## CrHf2Si2 (space group C2/m)
DFT-r2SCAN results
electronic density of states N(EF) with SO coupling: 0.41 per eV per atom
cohesive energy with SOC: 5.62 eV atom⁻¹

## RhSn2Y (space group Cmcm)
DFT-r2SCAN results
electronic density of states N(EF) with SO coupling: 0.38 per eV per atom

## MgInSn3 (space group Ama2)
DFT-r2SCAN results
electronic density of states N(EF) with SO coupling: 0.35 per eV per atom

## Ta4C2PS (space group P-6m2)
DFT-r2SCAN results
electronic density of states N(EF) with SO coupling: 0.31 per eV per atom
cohesive energy with SOC: 7.26 eV atom⁻¹

## AuGa2Ti (space group Cmcm)
DFT-r2SCAN results
electronic density of states N(EF) with SO coupling: 0.25 per eV per atom

## LaPt4Y2 (space group Immm)
DFT-r2SCAN results
electronic density of states N(EF) with SO coupling: 0.61 per eV per atom
cohesive energy with SOC: 5.88 eV atom⁻¹

## InNbPt6 (space group P4/mmm)
DFT-r2SCAN results
electronic density of states N(EF) with SO coupling: 0.15 per eV per atom

## CuHf2S4 (space group Fd-3m)
DFT-r2SCAN results
electronic density of states N(EF) with SO coupling: 0.36 per eV per atom
cohesive energy with SOC: 5.46 eV atom⁻¹

## AcFeCoB2 (space group I-4m2)
DFT-r2SCAN results
electronic density of states N(EF) with SO coupling: 0.37 per eV per atom

## NPtV3 (space group Pm-3m)
DFT-r2SCAN results
electronic density of states N(EF) with SO coupling: 0.40 per eV per atom
cohesive energy with SOC: 5.69 eV atom⁻¹

## AgAuSr (space group Pnma)
DFT-r2SCAN results
electronic density of states N(EF) with SO coupling: 0.31 per eV per atom

## IrLa4Pd (space group P2_1/m)
DFT-r2SCAN results
electronic density of states N(EF) with SO coupling: 1.01 per eV per atom